With HSE06, we obtain for a pair made of Ta replacing Hf and Y replacing Hf in o-HfO₂ [#29] (charge +1, spin 1/2, about C1 symmetry, nucleus: Ta with 7 O at 1.92 to 2.25 Å, part of the defect, 4.84 Å from the atom with the most spin) (remark: transition-metal guests' couplings missed their lab check; the PAW potential made test molecules' isotropic parts too large; the electron may be partly the host's own; the isotropic part lacks core polarization; in a test radical the isotropic part was over 25% off the all-electron value) an A_iso(¹⁸¹Ta) of 0.30 MHz.